Computed values

According to r2SCAN meta-GGA, CeZnTl in P63/mmc has a DOS at EF with SOC of 0.35 per eV per atom.
At the r2SCAN meta-GGA level, Sc6Pt13In4 in Im-3m shows an In 5p orbital occupancy per atom of 2.3 and an In 5p-band center vs. EF (occupied states) of -4.22 eV.
At the r2SCAN meta-GGA level, Ti₃Ir₂Ge₃ in P6̄2m shows an elastic stiffness constant C11 of 277 GPa, an elastic stiffness constant C12 of 110 GPa, an elastic stiffness constant C13 of 97.3 GPa, an elastic stiffness constant C33 of 310 GPa and an elastic stiffness constant C44 of 82.2 GPa.
At the r2SCAN meta-GGA level, CaMgCuGe₂ in I4̄m2 shows a Ca-3d N(EF) per eV per Ca atom of 0.15, a Cu-3d N(EF) per eV per Cu atom of 0.092, a Ge-4s N(EF) per eV per Ge atom of 0.019 and a Ge-4p N(EF) per eV per Ge atom of 0.32.